First-principles data

Task: estimate the binary-encounter-Bethe (BEB) theory on Hartree-Fock orbitals with an ωB97M-V threshold result for gaseous AlMe2(NMe3) (name: dimethyl(trimethylamine)aluminium) (remark: not checked against measurements).
Answer: maximum total EI cross section 20.2 Å² and electron energy at the ionization cross section maximum 68 eV

Q: What does harmonic transition-state theory on r2SCAN+rVV10//rev-vdW-DF2 give for the reaction Ti(N(CH3)2)3(Cp)* + H* → Ti(N(CH3)2)2(Cp)* + HN(CH3)2* on Al-terminated Al3Ti(110) (remark: the same calculation in rev-vdW-DF2 missed its lab check on barriers; may include the slab's own magnetism; a lower path, on which other bonds change too, may exist; only an estimate, as no saddle converged)?
A: The log10 of the forward rate constant in site⁻¹ s⁻¹ at 200 °C and unit coverages is -0.6, the log10 of the forward rate constant in site⁻¹ s⁻¹ at 300 °C and unit coverages is 1.8, the log10 of the forward rate constant in site⁻¹ s⁻¹ at 400 °C and unit coverages is 3.4 and the log10 of the reverse reaction rate per site in s⁻¹ at unit coverages and 300 °C is -9.7.